Crystal; Case; Method; Remark; ⁶⁷Zn quadrupolar coupling constant C_Q [MHz]
low-density amorphous structure of InGaZnO4 at 4.75 grams per cubic centimetre; "Zn atom (bonded to 4 O; 3.56 Å from the defect) at an O vacancy (charge +2; the missing O was bonded to 3 In and 1 Ga; nearest metals In at 2.4 Å, In at 2.6 Å, Ga at 2.7 Å, In at 3.0 Å and Zn at 3.6 Å)"; LAK on r²SCAN geometries; "such values missed their lab check; a learned potential made the glass; the structure isn't a minimum in HSE06; includes a lasting rearrangement of the glass"; 20.7